DFT results

Compound & Case & Functional & Remark & Segregation energy from its most stable site in bulk Mo (negative if bound) (mean per solute atom) [eV] \\
\hline
O at the asymmetric 61.9° grain boundary (1 -5 5)/(-7 -1 1) (Σ17) in bcc Mo & lowest arrangement found, 5.64 solute atoms per nm² & GGA-PBEsol & not checked against measurements; a lower structure may exist & -2.67 \\